DFT (r2SCAN) gives TiV3Mo2Si2 (C2) a largest local moment of 0.17 μB, a magnetization of 0.05 T and a modulus of the electron spin polarization P(EF) of 15 %.

DFT (r2SCAN) predicts that CoCuBe6 (Fm-3m) has a largest local moment of 1.01 μB, a magnetization of 0.17 T, a modulus of the electron spin polarization P(EF) of 23 % and an energy of the lowest non-ferromagnetic order relative to the ferromagnetic state of 32.7 meV per magnetic atom.

DFT (r2SCAN) gives ScHfN2 (P63/mmc) (remark: the magnetic order is undecided) a largest local moment of 0.06 μB, a magnetization of 0.05 T and a modulus of the electron spin polarization P(EF) of 21 %.

r²SCAN+U gives TiVO3 (C2/m) a largest local moment of 1.99 μB, a magnetization of 0.00 T and an energy of the lowest non-ferromagnetic order relative to the ferromagnetic state of -58 meV per magnetic atom.